Computed values

[MoCl(OH)$_{4}$(H$_{2}$O)]⁻(aq), octahedral, S = 1 by B3LYP-D4/C-PCM with 12 explicit outer waters => mean bond length from Mo to Cl 2.519 Å, mean bond length from Mo to hydroxide 1.987 Å, mean bond length from Mo to water 2.250 Å, number of hydrogen bonds donated to the outer waters 6, number of hydrogen bonds accepted from the outer waters 8